Simulation summary

| crystal | symmetry | method | V/N [Å3/atom] |
|---|---|---|---|
| orthorhombic Ti$_6$NbMo$_2$Ni$_3$ | Cmmm | HSE06 | 14.8 |